{"formula": "YZrSn", "sg": "P4/nmm", "xc": "hybrid DFT (HSE06)", "lowest optical phonon at the zone centre (negative if imaginary) [cm⁻¹]": 84.51}
{"formula": "hexagonal-diamond germanium", "sg": "P63/mmc", "case": "+1% uniaxial strain along [1-100]", "xc": "vdW-DF3-opt2", "lowest optical phonon at the zone centre (negative if imaginary) [cm⁻¹]": 37.20}
{"formula": "rhombohedral Li3MoO3F3", "sg": "R3", "case": "at 6 GPa", "xc": "DFT (PBEsol)", "lowest optical phonon at the zone centre (negative if imaginary) [cm⁻¹]": 177.6, "mean electronic relative permittivity": 3.134, "long-wavelength refractive index (mean over directions)": 1.770, "birefringence (extraordinary less ordinary index)": -0.149}
{"formula": "monoclinic ZnCd2C3N6", "sg": "C2/m", "xc": "DFT (PBEsol)", "lowest optical phonon at the zone centre (negative if imaginary) [cm⁻¹]": 85.52, "mean electronic relative permittivity": 4.764, "long-wavelength refractive index (mean over directions)": 2.183}